r2SCAN+rVV10 predicts that Ba₂La₂Sb₃ (I2₁3, #199) has a rigidity modulus of 25 GPa and an elastic modulus of 64 GPa.
r2SCAN+rVV10 gives Ho2SeS2 (C2/c) a rigidity modulus of 28 GPa and an elastic modulus of 74 GPa.
PBEsol predicts that TaNbC₂ (P4/nmm, #129) has a rigidity modulus of 226 GPa and an elastic modulus of 552 GPa.
r2SCAN+rVV10 gives Cs2LiAlAs2 (P-4m2) a rigidity modulus of 20 GPa and an elastic modulus of 48 GPa.
r2SCAN predicts that Ca4AlSi3 (P-1) has a rigidity modulus of 40 GPa and an elastic modulus of 95 GPa.
r2SCAN+rVV10 predicts that NiPdTe3 (P63mc) has a rigidity modulus of 27 GPa and an elastic modulus of 70 GPa.
PBEsol gives Hf₄VTe₄ (I4/m, #87) a rigidity modulus of 35 GPa and an elastic modulus of 93 GPa.
r2SCAN+rVV10 gives Hg₂In₃AlSn₂P₈ (P4̄, #81) a rigidity modulus of 35 GPa and an elastic modulus of 90 GPa.
r2SCAN+U gives TiV₂WO₁₀ (P2₁, #4) a rigidity modulus of 42 GPa and an elastic modulus of 94 GPa.
r2SCAN gives B6AsP5 (C222) a rigidity modulus of 167 GPa and an elastic modulus of 374 GPa.
r2SCAN gives Sr₃Nb₂O₇ (I4/mmm, #139) a rigidity modulus of 78 GPa and an elastic modulus of 200 GPa.
r2SCAN+rVV10 gives Hf₃SiS₈ (C2/m, #12) a rigidity modulus of 20 GPa and an elastic modulus of 50 GPa.
r2SCAN gives Ba₃Al₄Sb₂Si₄O₂₂ (P3̄, #147) a rigidity modulus of 39 GPa and an elastic modulus of 102 GPa.
r2SCAN+rVV10 gives SbS (C2/c) a rigidity modulus of 6 GPa and an elastic modulus of 15 GPa.
r2SCAN predicts that Sc₅HfN₄ (C2/m, #12) has a rigidity modulus of 109 GPa and an elastic modulus of 264 GPa.
r2SCAN gives Ba₈Hf₈O₂₃(O₂) (Pmmm, #47) a rigidity modulus of 106 GPa and an elastic modulus of 262 GPa.
r2SCAN gives FeNi₃Si₈ (Pm3̄m, #221) a rigidity modulus of 83 GPa and an elastic modulus of 217 GPa.
r2SCAN+rVV10 gives CsGaSe₂-mC16 a rigidity modulus of 8 GPa and an elastic modulus of 21 GPa.
r2SCAN gives SmBe2Si2 (I4/mmm) a rigidity modulus of 36 GPa and an elastic modulus of 97 GPa.
r2SCAN predicts that LaYO2(O2) (Cm) has a rigidity modulus of 57 GPa and an elastic modulus of 152 GPa.
r2SCAN predicts that Rb₂KHgInTeS₃ (P2₁/c, #14) has a rigidity modulus of 9 GPa and an elastic modulus of 24 GPa.
r2SCAN predicts that Sc₇Al₉O₂₄ (Cm, #8) has a rigidity modulus of 126 GPa and an elastic modulus of 318 GPa.
r2SCAN predicts that TiCoNi₁₃Zn₈GaAl₆ (Amm2, #38) has a rigidity modulus of 50 GPa and an elastic modulus of 137 GPa.
r2SCAN gives wurtzite LiF (P63mc) a rigidity modulus of 22 GPa and an elastic modulus of 58 GPa. As measured, LiF (Fm-3m) has a shear modulus of 49 GPa. As measured, LiF (cubic, Fm-3m) has a Young's modulus of 116 GPa (polycrystal, 293 K).